Within r2SCAN, Ni2NbSi2 [I4/mmm, tetragonal] is found to have a volume of 12.8 Å³/atom.

Within r2SCAN+D4, bismuth chloride [Cmcm, orthorhombic] is found to have a net magnetic moment μ of 0.00 μB/atom.

Within r2SCAN, AlGaCl6 [P312, trigonal] is found to have an electronic part of the relative permittivity at the r²SCAN level of 3.15.

Rh5Sc3Pr4O18 [P21/c, monoclinic] was studied in r2SCAN, where its volume equals 11.8 Å³/atom.